Calculated properties

| Crystal | Space group | Case | Theory | Remark | Ballistic-limit G/W (chemical potential shift Δμ = -0.2 eV) [G₀/nm] | Ballistic-limit G/W (chemical potential shift Δμ = -0.1 eV) [G₀/nm] | Ballistic-limit G/W (chemical potential shift Δμ = +0.1 eV) [G₀/nm] | Ballistic-limit G/W (chemical potential shift Δμ = +0.2 eV) [G₀/nm] |
|---|---|---|---|---|---|---|---|---|
| W | Im-3m | free-standing 0.46 nm thick (111) film, 5 atomic layers, 300 K, current along [1-21] | r²SCAN | not checked against measurements; very sensitive to the Fermi level | 4.21 | 3.50 | 1.49 | 2.08 |